Task: estimate the r²SCAN result for FeZnY₂O₆ (P2₁/c) (element: Fe).
Answer: range of ⁵⁷Fe Mössbauer isomer shifts across sites 0.00 mm/s and ⁵⁷Fe Mössbauer quadrupole splitting ΔEQ 0.22 mm/s

Q: What does r²SCAN give for Sr3Fe2W2O12 (R3) (element: Fe)?
A: The range of ⁵⁷Fe Mössbauer isomer shifts across sites is 0.01 mm/s and the ⁵⁷Fe Mössbauer quadrupole splitting ΔEQ is 0.26 mm/s.